When the reaction O-H* + Ru(C6H6)(chd) → O-Ru(C6H6)(chd·H)* (Ru(C6H6)(chd) = (benzene)(1,3-cyclohexadiene)ruthenium) on amorphous Ta2O5 surface bearing 4.7 OH groups per nm² (slab cell with a surface area of 1.27 nm²) is calculated with rev-vdW-DF2//r2SCAN+rVV10 (remark: not checked against measurements; one patch of a glass that a learned potential made; the path runs on past a lower product; the slab has a lower form), the reaction energy from the separated reactants to the adsorbed products is -0.54 eV.
We ran rev-vdW-DF2//r2SCAN+rVV10 on the reaction O-H* + (O)2Hf(NEtMe)2* → (O)3Hf(NEtMe)* + HNEtMe (later ligand exchange; following O-H* + Hf(NEtMe)4 → O-Hf(NEtMe)3* + HNEtMe and then O-H* + O-Hf(NEtMe)3* → (O)2Hf(NEtMe)2* + HNEtMe; the grafted Hf is bonded to two O and one OH of the surface) on hydroxylated α-Al2O3(0001), with 15.3 bridging OH per nm² (1.37 nm² cell) (remark: not checked against measurements) and found that its reaction energy to the separated products is 0.03 eV, its reaction energy to the adsorbed products, before desorption is -0.88 eV and its product desorption energy is 0.92 eV.
When the dissociation of adsorbed CH3CHCHC into adsorbed CH2CHCHC and H on W(110) is calculated with optB88-vdW//rev-vdW-DF2 (remark: not checked against measurements), the reaction energy with each species adsorbed separately is -0.55 eV.
When the dissociation of adsorbed CH3CHOH into adsorbed CH2CHOH and H on Rh(111) is calculated with r2SCAN+rVV10//rev-vdW-DF2 (remark: not checked against measurements; the slab's lower magnetic state isn't used), the reaction energy with each species adsorbed separately is -0.27 eV.
We ran r2SCAN+rVV10 on the reaction Si-H* + HfCpCl3 → Si-HfCl3* + CpH (HfCpCl3 = trichloro(cyclopentadienyl)hafnium) on Si(100)-(2×1):H with one H per dimer atom (slab cell with a surface area of 1.18 nm²) (remark: not checked against measurements) and found that its reaction energy from the separated reactants to the adsorbed products is 1.09 eV, its reaction energy from the separated reactants to the separated products is 1.54 eV and its by-product desorption energy is 0.45 eV.
When the dissociation of adsorbed SiH2 into adsorbed SiH and H on Mo(110) is calculated with r2SCAN+rVV10//rev-vdW-DF2 (remark: not checked against measurements), the reaction energy with each species adsorbed separately is -0.44 eV.
When the RuCl4 + AlCl2 → AlCl3 + RuCl3 reaction with all species adsorbed on Al-terminated RuAl(100) is calculated with rev-vdW-DF2 (remark: this method puts whole depositions too far uphill; a bond is so stretched that an adsorbate may be little more than its pieces), the reaction energy with each species adsorbed separately is -0.73 eV.
We ran optB88-vdW//rev-vdW-DF2 on the surface reaction CHNH2_ads → NH2_ads + CH_ads on TaSi2(10-12), Si termination (remark: not checked against measurements; the surface itself rearranges) and found that its reaction energy with each species adsorbed separately is -1.30 eV.